Simulation summary

| compound | symmetry | system | functional | remark | E(q = +2, R_eq of q = +1) − E(q = +2, R_eq of q = +2) [eV] | HR factor, q = +2, starting at the q = +1 geometry |
|---|---|---|---|---|---|---|
| monoclinic HfO2 | P21/c | Sr on Hf's site, net spin 2 μB at charge +2 and 1 μB at charge +1, in a metastable form at charge +1 | hybrid DFT (HSE06) | from an extrapolated curve; such values missed their lab check | 1.09 | 30 |